Q: What does G0W0 with the Wannier-Mott model (from r2SCAN) give for ordered Cd0.5Zn0.5S [P-4m2] (remark: with the binding by the Wannier-Mott model)?
A: The calculated optical energy gap from BSE on top of G0W0 is 2.78 eV and the lowest zero-momentum exciton energy EX (G0W0/BSE) is 2.78 eV.

Task: estimate the G0W0 with the Wannier-Mott model (from r2SCAN) result for MgZnS2 [P-4m2] (remark: with the binding by the Wannier-Mott model).
Answer: calculated optical energy gap from BSE on top of G0W0 4.32 eV and lowest zero-momentum exciton energy EX (G0W0/BSE) 4.32 eV

Task: estimate the G0W0 with the Bethe-Salpeter equation (from r2SCAN) result for SrB4S7 [Pmn21].
Answer: calculated optical energy gap from BSE on top of G0W0 4.14 eV, lowest zero-momentum exciton energy EX (G0W0/BSE) 4.14 eV and calculated excitonic binding energy entering the optical bandgap 0.23 eV

Task: estimate the G0W0 with the Bethe-Salpeter equation (from r2SCAN) result for Sc2TiO5 [Cmc21].
Answer: calculated optical energy gap from BSE on top of G0W0 4.62 eV, lowest zero-momentum exciton energy EX (G0W0/BSE) 4.66 eV and calculated excitonic binding energy entering the optical bandgap 0.90 eV